Calculated properties

indium gallium oxide (amorphous, 1 In per 5 Ga), Ga atom (bonded to 4 O at 1.82 to 1.87 Å) (the highest in coupling of 3 such), defect-free quenched configuration #4 by r2SCAN with semicore states (remark: such values missed their lab check; a learned potential made the glass) -> quadrupole coupling C_Q of ⁷¹Ga 20.9 MHz
amorphous Ga-Zn oxide (Ga:Zn = 5:1), Ga atom (bonded to 4 O; 3.88 Å from the defect) at an O vacancy with one H 4.0 Å away (charge +1; as H on metal; the missing O was bonded to 3 Ga; the metals nearest to the vacant site are Ga at 1.7 Å, Ga at 2.1 Å, Ga at 2.4 Å, Ga at 3.0 Å and Ga at 3.4 Å) by HSE06 on r2SCAN geometries (remark: such values missed their lab check; a learned potential made the glass; includes a lasting rearrangement of the glass) -> quadrupole coupling C_Q of ⁷¹Ga -6.4 MHz
gallium zinc oxide (amorphous, 2 Ga per 1 Zn), Ga atom (with a share of the trapped electrons; neighbours O at 1.84, 1.91 and 1.95 Å; nearest metal Ga at 2.52 Å; 1.59 Å from the defect) at an O vacancy (charge 0; the missing O was bonded to 2 Ga and 1 Zn; nearest metals Ga at 1.5 Å, Ga at 1.6 Å, Zn at 2.4 Å, Zn at 3.1 Å and Ga at 3.2 Å) by LAK on r2SCAN geometries (remark: such values missed their lab check; a learned potential made the glass) -> quadrupole coupling C_Q of ⁷¹Ga 16.4 MHz, field-gradient asymmetry η 0.81
amorphous indium gallium zinc oxide with an atomic ratio of In:Ga:Zn = 1:4:1, Ga atom (bonded to 5 O at 1.82 to 1.99 Å), defect-free quenched configuration #5 by r2SCAN with semicore states (remark: such values missed their lab check; a learned potential made the glass; the sign means little, as η is near 1) -> quadrupole coupling C_Q of ⁷¹Ga 17.7 MHz
Ga2O3 with an amorphous structure, Ga atom (bonded to 4 O; 3.06 Å from the defect) at an O vacancy (charge +2; the missing O was bonded to 3 Ga; nearest metals Ga at 1.8 Å, Ga at 2.5 Å, Ga at 2.5 Å, Ga at 2.5 Å and Ga at 3.1 Å) by r2SCAN (remark: such values missed their lab check; a learned potential made the glass; includes a lasting rearrangement of the glass) -> quadrupole coupling C_Q of ⁷¹Ga 24.6 MHz, field-gradient asymmetry η 0.42
indium gallium oxide (amorphous, 1 In per 2 Ga), Ga atom (bonded to 4 O; to 5 O without the defect; 2.52 Å from the defect) at an O vacancy (charge +2; the missing O was bonded to 1 In and 2 Ga; nearest metals In at 2.4 Å, Ga at 2.5 Å, Ga at 2.6 Å, Ga at 2.8 Å and Ga at 3.2 Å) by r2SCAN (remark: such values missed their lab check; a learned potential made the glass; includes a lasting rearrangement of the glass) -> quadrupole coupling C_Q of ⁷¹Ga 23.9 MHz, field-gradient asymmetry η 0.45